## ordered Ta$_{0.5}$Nb$_{0.5}$S$_{1.5}$Se$_{0.5}$ (#156)
r²SCAN results
remark: doubtful
electronic density of states near the Fermi level (within about 0.4 eV): 0.630 states/eV per atom

## La$_{2}$IrAgSb$_{2}$(11$\bar{2}$0) slab (#160), d$_{slab}$ = 9.5 Å
PBE results
mean nearest-neighbour distance: 2.761 Å
geometric slab thickness excluding atomic radii: 8.829 Å
min. internuclear distance: 2.573 Å

## ordered Hf$_{0.5}$Zr$_{0.5}$SiO$_{4}$ (#119), neutral vacant O site (Va$_{\mathrm{O}}$) (site 1 of 2), supercell of 36 atoms
PBE results
average nearest-neighbor outward relaxation at the defect site: -0.209 Å
maximum change in position of a host atom: 0.216 Å

## laurionite-type HPbOBr(1 0 0) slab, d$_{slab}$ = 10.9 Å
LDA results
remark: doubtful: the cell isn't fully relaxed
ionization potential: 6.82 eV

## TaNb$_{5}$C$_{6}$ (#174), neutral vacant Nb site (Va$_{\mathrm{Nb}}$) (site 4 of 4), 36-atom supercell, referenced to the pure elements
PBEsol results
defect formation energy: 6.49 eV

## BeGePAs(11$\bar{2}$0) slab (#160), d$_{slab}$ = 9.4 Å
PBEsol results
remark: doubtful
electronic density of states near the Fermi level (within about 0.2 eV): 0.055 states/eV per atom

## ordered In$_{0.2}$Ga$_{0.8}$Sb(11$\bar{2}$0) slab (#160), d$_{slab}$ = 4.4 Å
PBEsol results
γ$_{surf}$: 0.43 J/m²

## Al$_{2}$CO (#187)
r²SCAN results
V/N: 10.4 A^3/atom

## BaNi$_{2}$P$_{2}$(1 0 0) slab (#139), d$_{slab}$ = 7.9 Å
LDA results
remark: doubtful: it includes the strain energy of another functional's geometry
γ$_{surf}$: 1.03 J/m²

## ZrGa$_{3}$ (#12), neutral B at an interstitial site (B$_{\mathrm{i}}$), Zr-rich case, periodic cell with 32 atoms
SevenNet-0 (machine-learned potential) results
defect formation energy: 1.61 eV

## Pb$_{2}$TiSnO$_{6}$ (#225)
PBE results
⟨ε$_{∞}$⟩: 7.102
zero-frequency electronic refractive index (directional average): 2.665
linear birefringence (e-ray index minus o-ray index): 0.000

## Co$_{3}$Ni$_{3}$P$_{2}$As$_{4}$ (#8), neutral Ni-on-As antisite (Ni$_{\mathrm{As}}$) (site 3 of 4), supercell of 24 atoms
PBEsol results
electronic density of states near the Fermi level (within about 0.4 eV): 0.579 states/eV per atom